Relaxed structures from a DFT study of interstitial Ta in Bi3SbTe6 (R-3m)

They can include metastable forms and reference structures, such as a clean host or a free molecule. Learned potentials proposed many of the starting structures, and made any amorphous part.

A periodic cell (Bi18Sb6TaTe36, charge -1), relaxed in DD-RSH-CAM with forces of up to 0.15 eV/Å left:
61
Lattice="-4.3691 -2.5225 -10.4233 8.7383 5.045 -10.4233 0 -15.1351 0" pbc="T T T"
Sb 4.344 -7.579 -18.809
Bi 4.344 0.03 -18.743
Te 4.358 -10.006 -17.095
Te 2.196 -6.326 -17.082
Te 4.362 -2.512 -17.027
Te 2.36 -13.771 -16.77
Te 0.048 -12.843 -14.256
Te 2.012 -1.104 -14.257
Te 2.264 -8.797 -14.17
Te 6.506 -8.744 -14.195
Te 0.001 -5.121 -14.241
Te 4.341 -5.123 -14.187
Te 6.622 -1.208 -14.171
Te 4.482 2.588 -14.19
Bi -2.23 -11.35 -12.513
Bi 2.297 -11.324 -12.458
Bi -0.041 -7.594 -12.457
Bi -2.129 -3.766 -12.528
Bi 2.163 -3.823 -12.514
Bi 6.51 -3.806 -12.457
Bi 4.45 0.085 -12.458
Bi 6.643 3.836 -12.463
Sb 4.396 -7.579 -12.418
Sb 0.09 0.051 -12.283
Te 4.378 -10.107 -10.461
Te -2.183 -6.268 -10.464
Te 2.199 -6.254 -10.493
Te 6.588 -6.323 -10.465
Te 2.086 1.204 -10.457
Te 6.542 1.278 -10.462
Te -2.23 -13.85 -10.357
Te 0.011 -10.153 -10.417
Te -0.001 -2.574 -10.357
Te -4.32 -2.495 -10.408
Te 4.321 -2.481 -10.418
Bi -0.069 -12.64 -8.366
Bi -2.203 -8.824 -8.396
Bi 2.194 -8.749 -8.418
Sb -0.023 -5.059 -8.385
Bi 4.365 -5.063 -8.397
Bi -2.164 -1.251 -8.378
Bi 2.126 -1.307 -8.365
Bi 6.627 -1.292 -8.418
Sb 4.162 -12.729 -8.289
Bi 6.568 -8.864 -8.321
Te -2.294 -11.354 -6.671
Te -0.012 -7.546 -6.66
Te 2.13 -3.878 -6.671
Te -2.12 -3.837 -6.671
Te 4.373 -7.579 -6.604
Te -0.002 0 -6.555
Te 2.049 -11.205 -6.541
Te 4.428 -0.192 -6.541
Ta 4.362 2.517 -5.629
Te 2.291 -13.81 -3.967
Te -0.064 -10.053 -3.817
Te 2.102 -6.291 -3.764
Te 0.05 -2.606 -3.77
Bi 0.042 -12.574 -2.105
Sb 0.002 -5.017 -1.995
Te 0.052 -7.581 -0.07

A periodic cell (Bi18Sb6TaTe36, net moment 3 μB), relaxed in DD-RSH-CAM:
61
Lattice="-4.3691 -2.5225 -10.4233 8.7383 5.045 -10.4233 0 -15.1351 0" pbc="T T T"
Sb 4.345 -7.577 -18.812
Bi 4.356 -0.003 -18.74
Te 4.353 -9.999 -17.083
Te 2.232 -6.322 -17.119
Te 4.365 -2.53 -17.03
Te 2.384 1.373 -16.779
Te -0.01 -5.117 -14.269
Te 0.024 -12.766 -14.203
Te 2.258 -8.804 -14.179
Te 6.521 -8.775 -14.191
Te 4.343 -5.075 -14.226
Te 2.064 -1.16 -14.197
Te 6.612 -1.205 -14.179
Te 4.498 2.597 -14.233
Bi -2.251 -11.359 -12.513
Bi 2.311 -11.323 -12.47
Bi -0.017 -7.608 -12.475
Bi -2.129 -3.78 -12.523
Bi 2.147 -3.838 -12.517
Bi 6.51 -3.778 -12.479
Bi 4.461 0.098 -12.464
Sb 4.395 -7.586 -12.427
Bi 6.634 3.831 -12.449
Sb 0.079 0.046 -12.292
Te 4.376 -10.079 -10.466
Te 2.197 -6.296 -10.464
Te 2.091 1.206 -10.476
Te 6.559 1.269 -10.459
Te -2.184 -13.867 -10.378
Te 0.01 -10.148 -10.437
Te -2.195 -6.274 -10.446
Te 6.576 -6.332 -10.448
Te -4.321 -2.495 -10.409
Te 0.009 -2.523 -10.378
Te 4.327 -2.485 -10.437
Bi -0.069 -12.672 -8.352
Bi -2.197 -8.832 -8.407
Bi 2.203 -8.784 -8.425
Sb -0.02 -5.059 -8.39
Bi 4.362 -5.053 -8.407
Bi -2.18 -1.26 -8.379
Bi 6.598 -1.264 -8.421
Sb 4.161 -12.717 -8.275
Bi 6.544 -8.841 -8.316
Bi 2.106 -1.289 -8.344
Te -2.272 -11.373 -6.657
Te 0.01 -7.519 -6.696
Te 2.126 -3.851 -6.657
Te -2.113 -3.844 -6.659
Te 4.359 -7.564 -6.608
Te 2.065 -11.259 -6.516
Te 4.394 -0.162 -6.497
Te -0.011 -0.006 -6.538
Ta 4.402 2.534 -5.536
Te 2.201 1.271 -3.989
Te -0.063 -10.067 -3.848
Te 2.139 -6.308 -3.793
Te 0.031 -2.576 -3.764
Bi 0.028 -12.569 -2.103
Sb -0.002 -5.014 -2.005
Te 0.015 -7.562 -0.041

A periodic cell (Bi18Sb6TaTe36, net moment 1 μB), relaxed in DD-RSH-CAM with forces of up to 0.11 eV/Å left:
61
Lattice="-4.3691 -2.5225 -10.4233 8.7383 5.045 -10.4233 0 -15.1351 0" pbc="T T T"
Sb 4.343 -7.575 -18.814
Bi 4.352 0.013 -18.744
Te 4.366 -10.008 -17.106
Te 2.216 -6.327 -17.113
Te 4.371 -2.515 -17.02
Te 2.403 1.383 -16.771
Te 0.042 -12.839 -14.204
Te 2.265 -8.802 -14.163
Te 6.5 -8.745 -14.196
Te -0.003 -5.116 -14.238
Te 4.348 -5.129 -14.181
Te 6.618 -1.204 -14.162
Te 2.013 -1.099 -14.212
Te 4.485 2.59 -14.184
Bi -2.224 -11.348 -12.536
Bi 2.308 -11.321 -12.451
Bi -0.028 -7.604 -12.457
Bi -2.13 -3.779 -12.526
Bi 2.17 -3.813 -12.545
Bi 6.508 -3.792 -12.458
Bi 6.652 3.842 -12.466
Sb 4.396 -7.592 -12.402
Bi 4.461 0.095 -12.45
Sb 0.06 0.031 -12.253
Te 4.383 -10.103 -10.455
Te -2.191 -6.268 -10.454
Te 2.195 -6.268 -10.479
Te 6.585 -6.332 -10.458
Te 2.08 1.197 -10.469
Te 6.544 1.288 -10.454
Te -2.224 -13.849 -10.387
Te 0.008 -10.136 -10.415
Te 0.008 -2.57 -10.383
Te -4.326 -2.498 -10.4
Te 4.339 -2.492 -10.421
Bi -0.091 -12.663 -8.371
Bi -2.204 -8.83 -8.407
Bi 2.207 -8.739 -8.417
Sb -0.016 -5.059 -8.393
Bi 4.361 -5.061 -8.41
Bi -2.171 -1.258 -8.387
Bi 2.109 -1.31 -8.358
Bi 6.626 -1.272 -8.41
Sb 4.127 -12.724 -8.296
Bi 6.559 -8.853 -8.32
Te -2.284 -11.366 -6.68
Te -0.005 -7.529 -6.686
Te 2.128 -3.866 -6.68
Te -2.113 -3.83 -6.683
Te 2.054 -11.225 -6.581
Te 4.376 -7.57 -6.598
Te -0.008 -0.007 -6.552
Te 4.414 -0.198 -6.542
Ta 4.376 2.521 -5.623
Te 2.267 1.307 -3.957
Te -0.056 -10.057 -3.82
Te 2.101 -6.282 -3.759
Te 0.045 -2.609 -3.766
Bi 0.028 -12.571 -2.112
Sb -0.004 -5.012 -1.98
Te 0.031 -7.574 -0.049

A periodic cell (Bi18Sb6TaTe36, charge +2, net moment 3 μB), relaxed in DD-RSH-CAM:
61
Lattice="-4.3691 -2.5225 -10.4233 8.7383 5.045 -10.4233 0 -15.1351 0" pbc="T T T"
Sb 4.332 -7.553 -18.777
Bi 4.424 -0.044 -18.811
Te 4.348 -10.007 -17.068
Te 2.219 -6.316 -17.096
Te 4.382 -2.524 -17.044
Te 2.265 1.306 -17.022
Te 4.429 2.557 -14.256
Te 2.258 -8.809 -14.196
Te 6.52 -8.769 -14.21
Te -0.007 -5.092 -14.248
Te 4.341 -5.096 -14.194
Te 6.607 -1.207 -14.196
Te 0.042 -12.792 -14.144
Te 2.052 -1.134 -14.144
Bi -2.247 -11.369 -12.489
Bi 2.311 -11.318 -12.456
Bi 0.026 -7.607 -12.476
Sb 4.379 -7.538 -12.482
Bi -2.149 -3.86 -12.469
Bi 2.136 -3.828 -12.489
Bi 6.533 -3.741 -12.477
Bi 4.461 0.094 -12.456
Bi 6.614 3.818 -12.5
Sb 0.008 0.005 -12.259
Te -2.179 -6.311 -10.452
Te 2.193 -6.297 -10.458
Te 6.553 -6.299 -10.452
Te -2.208 -13.871 -10.37
Te 0.011 -10.13 -10.43
Te 4.378 -10.099 -10.446
Te -4.346 -2.509 -10.427
Te -0.01 -2.545 -10.371
Te 4.341 -2.493 -10.428
Te 2.193 1.267 -10.363
Te 6.55 1.274 -10.445
Sb 4.329 2.5 -8.462
Bi -0.09 -12.698 -8.389
Bi -2.189 -8.867 -8.38
Bi 2.217 -8.786 -8.406
Bi 6.542 -8.76 -8.386
Sb -0.005 -5.083 -8.355
Bi 4.334 -5.03 -8.381
Bi 2.065 -1.297 -8.389
Bi 6.608 -1.255 -8.407
Bi -2.202 -1.271 -8.339
Te -2.269 -11.384 -6.655
Te 0.008 -7.531 -6.672
Te 2.115 -3.841 -6.654
Te 2.122 -11.331 -6.618
Te 4.373 -7.552 -6.62
Te -2.124 -3.845 -6.646
Te 4.359 -0.063 -6.62
Te -0.027 -0.014 -6.561
Ta 4.382 2.529 -5.465
Te -0.042 -10.074 -3.825
Te 2.126 -6.303 -3.772
Te 0.036 -2.582 -3.787
Te 2.326 1.344 -3.738
Sb 0.029 -5.051 -2.059
Bi -0.048 -12.544 -2.046
Te 0.012 -7.564 -0.034

A periodic cell (Bi18Sb6TaTe36, net moment 1 μB), relaxed in DD-RSH-CAM:
61
Lattice="-4.3691 -2.5225 -10.4233 8.7383 5.045 -10.4233 0 -15.1351 0" pbc="T T T"
Sb 4.355 -7.587 -18.837
Bi 4.35 0.023 -18.739
Te 4.383 -10.014 -17.105
Te 2.248 -6.341 -17.132
Te 4.371 -2.509 -17.024
Te 2.406 1.374 -16.768
Te 2.04 -1.103 -14.268
Te 0.01 -12.804 -14.224
Te 4.506 -12.521 -14.169
Te 6.502 -8.773 -14.198
Te -0.014 -5.176 -14.202
Te 4.357 -5.147 -14.166
Te 6.618 -1.208 -14.158
Te 2.253 -8.812 -14.148
Bi 2.183 -3.833 -12.55
Bi -2.249 -11.342 -12.503
Bi -2.113 -3.784 -12.504
Bi 2.303 -11.333 -12.436
Bi 6.653 -11.292 -12.414
Bi -0.039 -7.611 -12.41
Sb 4.387 -7.614 -12.408
Bi 6.511 -3.797 -12.416
Bi 4.474 0.105 -12.444
Sb 0.07 0.024 -12.338
Te -2.196 -6.269 -10.45
Te 6.595 -6.333 -10.476
Te 2.205 -6.246 -10.498
Te 2.053 1.158 -10.532
Te -2.213 -13.878 -10.406
Te -0.002 -10.167 -10.387
Te 4.355 -10.098 -10.421
Te 0.027 -2.551 -10.39
Te -4.306 -2.488 -10.388
Te 4.341 -2.485 -10.433
Te 6.508 1.291 -10.432
Bi -0.109 -12.685 -8.421
Bi -2.194 -8.821 -8.408
Bi 2.192 -8.683 -8.408
Bi 4.393 -5.052 -8.429
Sb -0.014 -5.023 -8.42
Bi -2.137 -1.261 -8.396
Bi 6.585 -1.245 -8.373
Sb 4.005 -12.61 -8.319
Bi 6.58 -8.87 -8.307
Bi 2.169 -1.283 -8.312
Te -2.273 -11.39 -6.697
Te -0.017 -7.494 -6.679
Te 2.139 -3.862 -6.697
Te -2.102 -3.828 -6.688
Te 2.058 -11.228 -6.635
Te 4.387 -7.555 -6.612
Te 0.011 -0.017 -6.544
Te 4.431 -0.263 -6.414
Ta 4.393 2.501 -5.651
Te 2.24 1.273 -4.004
Te -0.063 -10.047 -3.819
Te 2.087 -6.274 -3.74
Te 0.029 -2.585 -3.737
Bi 0.021 -12.572 -2.149
Sb -0.021 -5.013 -1.99
Te 0.03 -7.569 -0.045
